Simulation summary

A (201) slab of Fe2CoB2 (space group #127) was studied in DFT (r2SCAN), where its energy of fluorine adsorption with the regularized-restored SCAN (r²SCAN) functional equals -0.793 eV.
A neutral O vacancy in ZnGeTeO6 (space group #149) (O-rich) was studied in DFT (r2SCAN), where its formation energy E_f equals 2.86 eV.